Computed values

GGA-PBEsol predicts that Sc$_{2}$Co$_{5}$GaB$_{2}$ (P4/mbm) has a ΔH$_{f}$ of -0.6 eV atom⁻¹. GGA-PBEsol predicts that La$_{6}$Ir$_{2}$Pt (P$\bar{3}$1m) has a ΔH$_{f}$ of -0.6 eV atom⁻¹. r2SCAN meta-GGA predicts that zinc blende SnC has a ΔH$_{f}$ of 0.8 eV atom⁻¹. r2SCAN+rVV10 predicts that Gd$_{3}$InO (Pm$\bar{3}$m) has a ΔH$_{f}$ of -1.6 eV atom⁻¹. r2SCAN+rVV10 predicts that V$_{2}$Se$_{3}$S (Pm) has a ΔH$_{f}$ of -0.9 eV atom⁻¹. r2SCAN meta-GGA gives Hf5Zr20C25O (I4) (no spin) a ΔH$_{f}$ of -1.0 eV atom⁻¹. r2SCAN+rVV10 gives BaLaTe$_{4}$ (C2/m) a ΔH$_{f}$ of -1.5 eV atom⁻¹. r2SCAN+rVV10 predicts that CaNi7C32O32 (R3) has a ΔH$_{f}$ of -0.6 eV atom⁻¹. r2SCANh predicts that SrTiN$_{2}$ (P4/nmm) has a ΔH$_{f}$ of -1.6 eV atom⁻¹. r2SCAN meta-GGA gives LuAl$_{3}$C$_{3}$ (P6$_{3}$/mmc) a ΔH$_{f}$ of -0.5 eV atom⁻¹. HSE06 hybrid DFT predicts that Sr$_{4}$SnN$_{4}$ (P$\bar{1}$) has a ΔH$_{f}$ of -0.5 eV atom⁻¹. r2SCAN meta-GGA predicts that UAu$_{4}$ (I4/m) has a ΔH$_{f}$ of -0.4 eV atom⁻¹. revTPSS gives LaPd$_{2}$Ge$_{3}$ (I4/mmm) a ΔH$_{f}$ of -0.7 eV atom⁻¹. r2SCAN meta-GGA predicts that Co$_{7}$Si$_{16}$Sb (Fm$\bar{3}$m) has a ΔH$_{f}$ of -0.2 eV atom⁻¹. r2SCAN+rVV10 predicts that Bi$_{2}$SeS$_{2}$ (Pnma) has a ΔH$_{f}$ of -0.4 eV atom⁻¹. r2SCAN meta-GGA predicts that CaCu$_{6}$Si$_{2}$ (P4/mmm) has a ΔH$_{f}$ of -0.2 eV atom⁻¹. OFR2 gives V$_{5}$C$_{2}$ (C2/c) a ΔH$_{f}$ of -0.5 eV atom⁻¹. r2SCAN meta-GGA predicts that Sr$_{2}$Ag$_{6}$In (Cmcm) has a ΔH$_{f}$ of -0.2 eV atom⁻¹. r2SCAN meta-GGA predicts that MnSc$_{2}$Se$_{4}$ (Fd$\bar{3}$m) has a ΔH$_{f}$ of -1.7 eV atom⁻¹. r2SCAN meta-GGA gives Sc2Ge2O7 (Fd-3m) a ΔH$_{f}$ of -2.8 eV atom⁻¹. HSE06+D3 gives Li$_{2}$SrGeTe$_{4}$ (I$\bar{4}$2m) a ΔH$_{f}$ of -1.0 eV atom⁻¹. r2SCAN+rVV10 gives Hf3Sn (P63/mmc) a ΔH$_{f}$ of -0.3 eV atom⁻¹. r2SCAN+U gives MgWF$_{6}$ (R$\bar{3}$) a ΔH$_{f}$ of -3.1 eV atom⁻¹. r2SCAN+rVV10 predicts that K3OCl (Pnma) has a ΔH$_{f}$ of -1.6 eV atom⁻¹.